Calculated properties

a mean-field microkinetic model on rev-vdW-DF2 (worse than guessing on published processes) predicts that the thermal ALD sequence of [W((CH3)3CN)2(N(CH3)2)2] and then SiH2I2 for WSi2 growth on (112)-oriented tetragonal WSi2 terminated by silicon (doses: 10 Pa for 2 s then 100 Pa for 10 s, with 5 s purges) (remark: this model missed its lab check; growth from the precursor alone may be false; the model has no sink for the precursor's carbon, so any that stays limits growth; saturation is unsure, as dense layers rebuild the surface; no growth of WSi2, with solid Si3N4 favoured; that may be false, as this functional puts deposition too far uphill) has a net Si growth per cycle (100 °C) of 0.00 atoms/nm², a net W growth per cycle (100 °C) of 0.00 atoms/nm², a net Si growth per cycle (200 °C) of 0.00 atoms/nm², a net W growth per cycle (200 °C) of 0.00 atoms/nm², a net Si growth per cycle (400 °C) of 0.00 atoms/nm² and a net W growth per cycle (400 °C) of 0.00 atoms/nm².